Simulation summary

According to DSH, CGd₂N₂O₂ (P3̄m1, no. 164) (under biaxial strain of +1.6% in the (0001) plane) has a largest spin moment on one atom of 6.927 μB. According to PET-MAD-S 1.6 (machine-learned potential), C₄HfWZr₂ (R3̄m, no. 166) has a lowest optical phonon at the zone centre (negative if imaginary) of 75.60 cm⁻¹. According to MACE-MPA-0 (machine-learned potential), CuK₂Li₂PdS₄ (Cm, no. 8) has a bulk modulus of 22 GPa. At the GGA-PBEsol level, BaMnSb2O8 (C2/m) (spins 120° spiral) shows a largest spin moment on one atom of 2.647 μB and an energy relative to the parallel start of -11.45 meV per Mn atom.